transition-state theory on optB88-vdW//r²SCAN+rVV10 predicts that the reaction O-H* + Hf(NMe2)4 → O-Hf(NMe2)3* + HNMe2 (Hf(NMe2)4 = tetrakis(dimethylamido)hafnium) at a full inhibitor layer of tris(dimethylamino)(methyl)silane (bound by SiMe(NMe2)3 + H* → SiC5H15N2* + C2H7N; 1.4 per nm²), less one molecule per cell, on amorphous SiO2 with 4.1 OH per 100 Å² of surface (1.45 nm² surface unit cell, gas-phase pressure of 10 Pa) (remark: not checked against measurements; an upper limit; one patch of a glass that a learned potential made; the slab has a lower form; with estimated vibrations) has a log10 of the reactive sticking probability at 250 °C of 0.0. transition-state theory on r²SCAN+rVV10 predicts that the reaction Et2S2 → C2H5S* + C2H5S* (Et2S2 = diethyl disulfide) on bare tungsten(110) (1.13 nm² surface unit cell, gas-phase pressure of 10 Pa) (remark: this method missed its lab check on sticking probabilities; a lower, reacted state exists; an upper limit; no saddle was found) has a log10 of the reactive sticking probability at 250 °C of 0.0. transition-state theory on rev-vdW-DF2//r²SCAN+rVV10 gives the reaction [C2H5O]* + MoO2Cl2 → Cl* + [C2H5O]MoO2Cl at a full inhibitor layer of ethanol (bound by EtOH + OH* → C2H5O* + H2O; 4.7 per nm²), less one molecule per cell, on amorphous Ta2O5 with 4.7 OH per nm² (1.27 nm² cell, gas at 10 Pa) (remark: not checked against measurements; no saddle was found; one patch of a glass that a learned potential made; the products lie above the transition state; the slab has a lower form; with estimated vibrations) a log10 of the reactive sticking probability at 400 °C of -1.2. transition-state theory on rev-vdW-DF2//r²SCAN+rVV10 predicts that the reaction Et2S2 → C2H5S* + C2H5S* (Et2S2 = diethyl disulfide) on bare molybdenum(110) (1.12 nm² surface unit cell, gas-phase pressure of 10 Pa) (remark: this method missed its lab check on sticking probabilities; an upper limit; no saddle was found) has a log10 of the reactive sticking probability at 250 °C of 0.0.